Computed values

| crystal | space group | functional | heat of formation [eV atom⁻¹] |
|---|---|---|---|
| AcThPSe3 | P21/m | r2SCAN+rVV10 | -1.91 |
| manganese molybdenum fluoride (Mn2MoF7) | C2, #5 | r2SCAN | -2.72 |
| LiPb2O2Cl | Cm | LDA | -1.52 |
| NaPdSe | Pbam | r2SCAN | -0.66 |